Formula, Symmetry, Case, Theory, Donor CTL below the CB minimum [eV], Acceptor level above the VBM [eV], Depth ΔE of the deepest defect level from the closer of Ec and Ev [eV]
TiGe2O6, Pbcn, F in an interstitial position (F_{i}), "r2SCAN, against HSE06's band edges", 1.93, 2.24, 1.93